methylated amorphous SiO2 (a model of SiOCH), with 2.8 Si-CH3 and 1.4 OH per nm², bis(acetylacetonato)dicarbonylruthenium adsorbed, 1.45 nm² cell, gas at 10 Pa
functional: transition-state theory on HSE06-D3(BJ)//r2SCAN+rVV10
remark: not checked against measurements; one patch of a glass that a learned potential made; the slab may have a lower form
log10 θ_mol,eq (fractional, non-reactive) at 250 °C: -5.3